{"formula": "the reaction Mo(PhMe)2(g) + 10 CH3OH(g) → Mo(s) + 10 CO(g) + 14 CH4(g)", "xc": "ωB97M-V with measured sublimation enthalpies", "remark": "this method missed its lab check", "enthalpy change of the reaction at 298 K [eV]": -4.20}
{"formula": "amorphous Ga2O3", "case": "Ga atom (bonded to 5 O; 2.33 Å from the defect) at an O vacancy holding one H (charge +1; as H on metal; the missing O was bonded to 3 Ga; nearest metals Ga at 1.9 Å, Ga at 2.2 Å, Ga at 2.3 Å, Ga at 3.3 Å and Ga at 3.7 Å)", "xc": "HSE06 on r2SCAN geometries", "remark": "such values missed their lab check; a learned potential made the glass; the sign means little, as η is near 1", "gallium-71 quadrupolar coupling C_Q [MHz]": 26.7}
{"formula": "gaseous Se(vinyl)Cl⁻", "case": "doublet, anion of: chloro(vinyl)selenium", "xc": "ωB97X-D3(BJ)", "Se–C interatomic distance (central atom to ligand) [Å]": 1.880, "Se–Cl distance [Å]": 2.789, "angle C-Se-Cl [deg]": 87}
{"formula": "gas-phase ion-pair formation e⁻ + W(NtBu)2(NMe2) → W(NtBu)(NMe2)⁻ + NtBu⁺ (rearranged) + e⁻", "xc": "PBE0-D3(BJ)//ωB97X-D3(BJ)", "remark": "not checked against measurements; a ground state's spin is unsure", "thermochemical threshold at 0 K [eV]": 10.69}
{"formula": "substitutional defect O_S in an unsupported 1T-SnS2 sheet one monolayer thick", "xc": "DFT-HSE06", "remark": "such sites, shapes and spins missed their lab check", "overall spin moment when the charge is +2 [Bohr magnetons]": 0.0, "d_NN(O–Sn), q = +2 [Å]": 2.13, "Bader net charge on oxygen in charge state +2 [e]": -1.25, "overall spin moment when the charge is 0 [Bohr magnetons]": 0.0, "d_NN(O–Sn), q = 0 [Å]": 2.15, "Bader net charge on oxygen in charge state 0 [e]": -1.27}
{"formula": "polar orthorhombic (Pca21) HfO2 with Mg on 3.12% of the cation sites and compensating vacancies on 1.56% of the O sites", "case": "(111)-oriented film at +1% biaxial strain, single Hf31MgO63 special quasirandom structure", "xc": "r2SCAN+rVV10", "average Bader charge of Mg [e]": 1.77, "average Bader charge of Hf [e]": 2.73, "average Bader charge of O [e]": -1.37}
{"formula": "gaseous Mo(CO)4(PF3)", "case": "name: tetracarbonyl(trifluorophosphine)molybdenum", "xc": "ωB97M-V without VV10//ωB97X-D3(BJ)", "molecular dipole moment [D]": 2.82}
{"formula": "Rh2Ge", "sg": "Pnma", "case": "r2SCAN structure, axes b < a < c", "xc": "DFT-PBEsol", "(ρ₀λ)_a, constant mean free path [×10⁻¹⁶ Ω m²]": 14.7, "b-axis ρ₀λ figure of merit in the constant-mean-free-path approximation [×10⁻¹⁶ Ω m²]": 15.7, "ρ₀λ product along c (constant mean free path approximation) [×10⁻¹⁶ Ω m²]": 12.4, "resistivity scaling figure of merit ρλ (constant-λ approximation, from orientation-averaged σ) [×10⁻¹⁶ Ω m²]": 14.1}
{"formula": "V_S–P_S vacancy–substitution complex, coplanar, in isolated monolayer 2H-WS2", "xc": "DFT-HSE06", "remark": "such sites, shapes and spins missed their lab check", "overall spin moment when the charge is -1 [Bohr magnetons]": 0.0, "d_NN(P–W), q = -1 [Å]": 2.42, "Bader net charge on phosphorus in charge state -1 [e]": -0.57}
{"formula": "acid dissociation [Zn(C6H4O2)(H2O)4] ⇌ [Zn(C6H4O2)(OH)(H2O)]⁻ + H⁺ + 2 H2O in water", "case": "ligand, in any protonation state: catecholate", "xc": "ωB97M-V/SMD//B3LYP-D4 with no outer waters and a literature proton hydration energy", "remark": "this method missed its lab check; the method's mean absolute error on like measurements is 4.1 log units", "acid dissociation exponent at 25 °C": 6.2, "standard Gibbs energy of reaction (Δ_rG°) at 25 °C [kJ/mol]": 35.3}
{"formula": "XeF2 adsorbed on bare monoclinic ZrO2(-111)", "case": "coverage 0.75 per nm², intact", "xc": "r2SCAN+rVV10", "remark": "not checked against measurements; at best metastable, as a reacted form is lower in r2SCAN+rVV10", "adsorbate binding energy E_b (more negative = stronger binding) [eV]": -0.90}
{"formula": "an extra Mo atom in amorphous silicon oxycarbide with 9% C and no H", "case": "charge +2, Fermi level at mid-gap, mean over cells' lowest sites", "xc": "r2SCAN+rVV10 on r2SCAN geometries", "remark": "not checked against measurements; the glass is a bond-switching model", "E_sol (ref. bulk Mo) [eV]": 4.97, "formation energy with μ_Mo set to the energy of an isolated Mo atom [eV]": -1.02}
{"formula": "gaseous (CH3)2CNH", "xc": "ωB97M-V//ωB97X-D3(BJ)", "remark": "not checked against measurements", "IE_ad [eV]": 9.02}
{"formula": "InGaZnO4", "sg": "P2/m, no. 10", "case": "substitutional Fe impurity at the Ga site, cation-ordered structure, lowest-energy configuration for each charge state", "xc": "DFT-HSE06", "remark": "the supercell may bias an open shell's anisotropy; not checked against measurements", "formation energy change ΔE_form of the defect in charge state 0 for a -1.5% hydrostatic change in cell volume [meV]": 24, "formation energy change ΔE_form of the defect in charge state 0 for a +1.5% hydrostatic change in cell volume [meV]": -23, "E_form(ε_biax = -2%) − E_form(ε_biax = 0), (001) plane, q = 0 [meV]": 30, "E_form(ε_biax = +2%) − E_form(ε_biax = 0), (001) plane, q = 0 [meV]": -15, "change in defect formation energy at -1% strain under uniaxial stress along [100], charge state 0 [meV]": -2, "change in defect formation energy at +1% strain under uniaxial stress along [100], charge state 0 [meV]": 2}
{"formula": "β-ZrF4 (100) surface", "case": "ligand transfer F* + AlCl2(CH3) → Cl* + AlFCl(CH3), which hands Cl to a top Zr atom (originally bonded to 6 F), 1.54 nm² surface cell", "xc": "r2SCAN+rVV10", "zero-point correction to the activation barrier from the adsorbed state [eV]": -0.01, "ZPE correction to the transition-state energy (vs. separated reactants) [eV]": 0.06, "zero-point energy change upon adsorption prior to reaction [eV]": 0.07, "difference in zero-point vibrational energy between the separated products and the separated reactants [eV]": 0.00}
{"formula": "single W atom on suspended single-layer 1H-MoS2 with one V_S in the top face", "xc": "HSE06+rVV10 on r2SCAN+rVV10 geometries", "remark": "not checked against measurements; from below, a trap on the path costs more to leave; assumes that the spin changes freely", "E_b(top→bottom) through the sheet, referenced to the landing site [eV]": 2.84, "activation energy for passing through the sheet from below, starting from the landing site [eV]": 2.11}